DFT results

Compound	Space group	System	Functional	Result
HoAu<sub>3</sub>Al<sub>7</sub> intermetallic	#167	(11-20) face	DFT-PBEsol	surface formation energy 1.4 J m-2
calcium copper oxide CaCu<sub>2</sub>O<sub>4</sub>	#88	-	DFT-HSE06	heat of formation -1.2 eV/atom